First-principles data

DFT (r2SCAN) gives AgPS<sub>3</sub> (C2/m) an average atomic basin volume of silver from Bader analysis of 21.4 Å3, an average atomic basin volume of phosphorus from Bader analysis of 10.3 Å3 and an average atomic basin volume of sulfur from Bader analysis of 26.5 Å3. hybrid DFT (HSE06) gives ordered CsBr<sub>0.75</sub>Cl<sub>0.25</sub> (Cmmm) a computed E<sub>gap</sub> of 5.65 eV.